We ran ωB97M-V//ωB97X-D3(BJ) on gaseous NbF5(SMe2) (name: (dimethyl sulfide)pentafluoroniobium) and found that its cation relaxation energy, E(relaxed) − E(at neutral geometry), for a cation in loosely bound fragments is -1.24 eV and its E(anion//anion) − E(anion//neutral) is -0.76 eV.

When gaseous Ni(OH)(dmap) (name: (1-dimethylamino-2-propoxo)(hydroxo)nickel) is calculated with ωB97M-V//ωB97X-D3(BJ) (remark: spin-contaminated), the energy change on structural relaxation of the cation after vertical ionization is -0.56 eV.